Simulation summary

HSEsol+SOC gives CsRbBr2F2 (I4mm) a mean electron effective mass of 1.17 m_e. HISS predicts that a nanosheet of H3CdSI3 (P1, No. 1) (4-layer-thick film) has a mean electron effective mass of 0.40 m_e. r2SCAN+D3(BJ) gives Mn2PbBr6 (C2/m, No. 12) a mean electron effective mass of 1.70 m_e. DFT-r2SCAN predicts that cubic CdCsCl3 (Pm-3m, No. 221) has a mean electron effective mass of 0.27 m_e.